Simulation summary

Calculations on a freestanding sheet of WMoS4 (+1.5% biaxial strain in its plane) with HSE06@PBE yield an ionization potential (IP) of 5.94 eV.
With TPSS, we obtain for a freestanding sheet of nickelous bromide (NiBr2) (on the lattice of NiCl2) an ionization potential (IP) of 5.70 eV.
With r²SCAN, we obtain for a freestanding sheet of HgSnS2 (remark: doubtful) an ionization potential (IP) of 5.27 eV.
With RPBE, we obtain for a freestanding sheet of MgPbO2 (remark: doubtful) an ionization potential (IP) of 4.27 eV.